Simulation summary

- NiC2N2SeS (space group Cm): r2SCAN+rVV10 total magnetic moment per atom 0.29 μB per atom
- BeCd3SeTe3 (space group R3m): r2SCAN lowest zone-centre optic mode frequency (negative when imaginary) 22.17 cm⁻¹